| crystal | space group | system | functional | energy relative to the unstrained cell [meV/atom] | mean in-plane stress, positive in tension [GPa] |
|---|---|---|---|---|---|
| cubic Mg3NF3 | Pm-3m | -1.2% equibiaxial strain in (111) | DFT-LDA | 2.762 | -3.490 |
| sphalerite-type CdTe | - | biaxially strained by +1.5% in the (001) plane, cell otherwise fixed | Stillinger-Weber (force field) | 4.453 | 1.362 |
| rutile SnO2 | P42/mnm | -2% biaxial strain in the (001) plane | revTPSS | 10.79 | -6.073 |
| trigonal Al2PSb | P3m1 | -4.5% equibiaxial strain in (0001) | PET-OMat-S (machine-learned potential) | 42.48 | -6.132 |